Computed values

monoclinic Ta₅Co (C2/m) / r²SCAN / average nearest-neighbor distance at the 8-coordinate Co site: 2.740 angstrom